Computed values

When H-decorated O vacancy near the interface of amorphous La₂O₃ on amorphous SiO₂ (0.5 Å into the amorphous La2O3 from interface 1) is calculated with HSE06 (remark: one site in one model; the passivant doesn't stay bonded at the defect), the net spin moment of the cell at charge +3 is 0.00 μ_B, the d(H–O), shortest bond of the H atom, q = +3 is 0.964 angstrom and the intrinsic atomic orbital (IAO) partial charge of H in charge state +3 is 0.37 e.
When the H interstitial near the amorphous Al₂O₃/monolayer MoS₂ interface (1.0 Å into the amorphous Al2O3 from interface 1, bonded to 1 O at charge +1, bonded to 1 S at charge -1) is calculated with HSE06+D3(BJ) (remark: one site in one model; its depth differs with its charge), the net spin moment of the cell at charge -1 is 0.00 μ_B, the d(H–S), shortest bond of the H atom, q = -1 is 1.391 angstrom and the intrinsic atomic orbital (IAO) partial charge of H in charge state -1 is 0.03 e.